Computed values

The B-H pair (interstitial B and interstitial H) in Ru (P63/mmc) (96-site supercell) was studied in r²SCAN (remark: not checked against measurements; only an order of magnitude, with no vibrational entropy), where its log10 of the equilibrium association constant K = [XY]/([X][Y]) in dilute solution at 100 °C (pair and free-solute concentrations per host atom) equals 0.6 and its log10 of the equilibrium association constant K = [XY]/([X][Y]) in dilute solution at 400 °C (pair and free-solute concentrations per host atom) equals 0.5. The F-O pair (F off-centre on a vacant Si site and O off-centre on a vacant Ni site) in NiSi (Pnma, no. 62) (isostructural with MnP, 96 atomic sites per supercell) was studied in RPBE on rescaled r2SCAN geometries (remark: not checked against measurements; may include binding to the vacancies beside the guests; the two sharing one site, which wasn't tried, may be lower; the interaction reaches far, so further shells and periodic images may matter; only an order of magnitude, with no vibrational entropy), where its log10 of the equilibrium association constant K = [XY]/([X][Y]) in dilute solution at 100 °C (pair and free-solute concentrations per host atom) equals 13.2 and its log10 of the equilibrium association constant K = [XY]/([X][Y]) in dilute solution at 400 °C (pair and free-solute concentrations per host atom) equals 7.4. Within PBEsol on rescaled r2SCAN geometries, the H_i-O_i defect pair in Mo (Im-3m, no. 229) (108-atom host supercell) (remark: not checked against measurements; only an order of magnitude, with no vibrational entropy) is found to have a log10 of the equilibrium association constant K = [XY]/([X][Y]) in dilute solution at 100 °C (pair and free-solute concentrations per host atom) of 3.1 and a log10 of the equilibrium association constant K = [XY]/([X][Y]) in dilute solution at 400 °C (pair and free-solute concentrations per host atom) of 2.0.